{"formula": "TiNbCN", "sg": "P-6m2", "xc": "mTASK", "density of states within about 0.4 eV of the Fermi level [states/eV per atom]": 0.448}
{"formula": "La5Cu4Zn", "sg": "P4/mmm", "case": "(101) facet, 7.1-Å-thick slab", "xc": "PBEsol", "remark": "doubtful", "density of states within about 0.2 eV of the Fermi level [states/eV per atom]": 1.073}
{"formula": "SrN6", "sg": "Fddd", "case": "(010) facet, 11.5-Å-thick slab", "xc": "PBEsol", "surface energy [J/m²]": 0.34}
{"formula": "Au6CuSn12", "sg": "R-3", "case": "(10-11) surface, 7.7 Å film", "xc": "HSE06", "density of states within about 0.2 eV of the Fermi level [states/eV per atom]": 0.325}
{"formula": "ordered Mg0.25Cd0.25Hg0.5Te", "sg": "R3m", "case": "(11-20) facet, 6.9-Å-thick slab", "xc": "r2SCAN", "ionization potential [eV]": 5.34}
{"formula": "Ta2Cr2O11", "sg": "R-3m", "case": "hydrogen-for-oxygen substitution (H_O) (site 3 of 3), site fraction 1/22", "xc": "vdW-DF-C09", "remark": "doubtful: differences from other cells or methods may come from unequal k-meshes, smearings or other settings", "largest spin moment on one atom [μB]": 0.857}
{"formula": "LaF3", "sg": "P-3c1", "case": "O substituting for F (next to 6 F and 3 La), 1 in 54", "xc": "r2SCAN+rVV10", "substitution energy [eV]": 4.10}
{"formula": "BaVSn2F8", "sg": "P-1", "case": "(010) facet, 11.0-Å-thick slab", "xc": "r2SCAN", "surface energy [J/m²]": 0.14}